| compound | symmetry | system | method | remark | result |
|---|---|---|---|---|---|
| MgLa2IrO6 | P21/c | (010) surface, 8.4 Å film | HSE06 | doubtful: it includes the strain energy of another functional's geometry | surface energy 1.4 J/m2 |
| InBi4Te7 | P-3m1 | - | r²SCAN+SOC | - | density of states within about 0.4 eV of the Fermi level 0.262 states/eV per atom |
| Zr₂Ta₂WC₅(100) slab | C2/m, no. 12 | film thickness 18.4 Å | PBEsol | - | calculated band gap 0.0 eV |
| AlSiCN | P3m1, no. 156 | Sn_Si defect, on 1 of 18 sublattice sites | TM | doubtful: it includes the strain energy of another functional's geometry | substitution energy 3.1 eV |
| Ti4NbMo3C4 | R3m | neutral Nb-on-Ti antisite (site 2 of 2), 24-atom cell, from the pure elements | PET-OMat-S (machine-learned potential) | - | formation energy 0.5 eV |
| La₄PtSeS₂ | Imma, no. 74 | - | AM05 | - | density of states within about 0.4 eV of the Fermi level 0.665 states/eV per atom |
| SrSb₂ | P2₁/m, no. 11 | Zr_Sr defect, on 1 of 8 sublattice sites | WC | - | density of states within about 0.4 eV of the Fermi level 0.354 states/eV per atom |
| TaN | P-62m | Cl substituting for N, 1 in 18 | r2SCAN | - | density of states within about 0.4 eV of the Fermi level 0.208 states/eV per atom |
| CaZr₂TeO₈ | Cmmm, no. 65 | P_O defect (next to 1 Ca, 1 O and 2 Zr), with 6.25% phosphorus | r2SCAN | - | net spin moment of the cell 1 μB |
| MnCr₂O₈ | P-3, no. 147 | two-dimensional structure, 1-layer slab | r²SCAN+rVV10 | - | cleavage energy 0.3 J/m2 |
| CuAl₂Se₄(101) slab | I-42m, no. 121 | film thickness 14.3 Å | PBEsol | - | work function 5.7 eV |
| HfIrCoAl | F-43m | - | optB86b-vdW | doubtful: it includes the strain energy of another functional's geometry | formation energy -0.8 eV/atom |
| CaPdPtGe2 | I-4m2 | - | SevenNet-0 (machine-learned potential) | - | formation energy -0.8 eV/atom |
| La2PdCu3Zn4 | P-4m2 | Au substituting for Cu (5-fold site), 1 in 12 | PBEsol | - | substitution energy -1.0 eV |
| BaAuGe | P2₁3, no. 198 | - | HSE06 | - | density of states within about 0.4 eV of the Fermi level 0.398 states/eV per atom |
| NaCl-type SnTe | - | Ir_Sn defect, on 1 of 16 sublattice sites | r2SCAN | - | calculated gap between filled and empty levels 0.000 eV |